palmierite-type strontium orthovanadate, +3% (0001) biaxial strain, out-of-plane dimension fixed
functional: hybrid DFT (HSE06)
mean NN distance: 1.888 Å
shortest center-to-vertex distance in the Sr coordination polyhedron: 2.435 Å
distance from strontium to the furthest atom in its first coordination sphere: 2.979 Å

Sn3SeTe2 (space group P-3m1), P-3m1 order with 33% unlike pairs
functional: DFT (r2SCAN)
volume: 31 Å³ per atom